neutral loss of CF$_{3}$ on electron ionization of gaseous SnH$_{3}$(CF$_{3}$) (products: SnH$_{3}$⁺ + CF$_{3}$ + 2 e⁻)
functional: ωB97M-V//ωB97X-D3(BJ)
remark: not checked against measurements
thermodynamic threshold (T = 0 K): 10.46 eV

dissociative electron attachment to gas-phase SiCl$_{2}$(OH) forming OH⁻ and SiCl$_{2}$
functional: ωB97M-V//ωB97X-D3(BJ)
remark: not checked against measurements
thermodynamic threshold (T = 0 K): 1.69 eV

gas-phase dissociative ionization e⁻ + BHEt2 → BEt2 + H⁺ + 2 e⁻
functional: PBE0-D3(BJ)//ωB97X-D3(BJ)
remark: not checked against measurements
thermodynamic threshold (T = 0 K): 17.85 eV

CCl + Cl⁻ channel of DEA to gaseous CCl$_{2}$
functional: PBE0-D3(BJ)//ωB97X-D3(BJ)
remark: not checked against measurements
thermodynamic threshold (T = 0 K): -0.16 eV

Nb(NH$_{2}$)$_{3}$ + O⁻ channel of DEA to gaseous NbO(NH$_{2}$)$_{3}$
functional: r2SCAN-D4//ωB97X-D3(BJ)
remark: not checked against measurements; a structure keeps a stray imaginary mode
thermodynamic threshold (T = 0 K): 6.55 eV

gas-phase dissociative electron attachment e⁻ + GaH2Me → GaH2⁻ + CH3
functional: r2SCAN-D4//ωB97X-D3(BJ)
remark: not checked against measurements
thermodynamic threshold (T = 0 K): 1.88 eV

gas-phase dissociative ionization e⁻ + InBr3(NCMe) → InBr2(NCMe) + Br⁺ + 2 e⁻, NCMe: acetonitrile
functional: PBE0-D3(BJ)//ωB97X-D3(BJ)
remark: not checked against measurements
thermodynamic threshold (T = 0 K): 15.13 eV

gas-phase dissociative ionization e⁻ + NMe3 → CH2NMe2 + H⁺ + 2 e⁻, parent molecule: trimethylamine
functional: r2SCAN-D4//ωB97X-D3(BJ)
thermodynamic threshold (T = 0 K): 17.30 eV

the gas-phase dissociative electron attachment e⁻ + C2F5 → C2F4⁻ + F, parent molecule: pentafluoroethyl radical
functional: PBE0-D3(BJ)//ωB97X-D3(BJ)
remark: not checked against measurements
thermodynamic threshold (T = 0 K): 3.20 eV

reaction SiF$_{4}$(NH$_{3}$)(g) + e⁻ → SiF$_{4}$(g) + NH$_{3}$⁺(g) + 2e⁻
functional: r2SCAN-D4//ωB97X-D3(BJ)
remark: not checked against measurements
thermodynamic threshold (T = 0 K): 10.29 eV

electron-attachment-induced dissociation of gaseous ClO into O⁻ and a neutral chlorine atom
functional: CCSD(T)//ωB97X-D3(BJ)
remark: not checked against measurements
thermodynamic threshold (T = 0 K): 1.21 eV

LuCl + Cl⁻ channel of DEA to gaseous LuCl$_{2}$
functional: r2SCAN-D4//ωB97X-D3(BJ)
remark: not checked against measurements
thermodynamic threshold (T = 0 K): 1.29 eV

the gas-phase dissociative electron attachment e⁻ + SiMe3(OH) → SiMe3⁻ + OH
functional: r2SCAN-D4//ωB97X-D3(BJ)
remark: not checked against measurements
thermodynamic threshold (T = 0 K): 4.67 eV

gas-phase dissociative ionization e⁻ + Ru(MeCp)H → RuH⁺ + MeCp + 2 e⁻
functional: PBE0-D3(BJ)//ωB97X-D3(BJ)
remark: not checked against measurements; a ground state's spin is unsure
thermodynamic threshold (T = 0 K): 11.84 eV

dissociative electron attachment to gas-phase AsH$_{2}$I yielding AsHI⁻ + H
functional: ωB97M-V//ωB97X-D3(BJ)
remark: not checked against measurements
thermodynamic threshold (T = 0 K): 1.18 eV

gas-phase dissociative ionization e⁻ + phenol → C6H5O (SMILES Oc1[c]cccc1) + H⁺ + 2 e⁻
functional: CCSD(T)//ωB97X-D3(BJ)
thermodynamic threshold (T = 0 K): 18.42 eV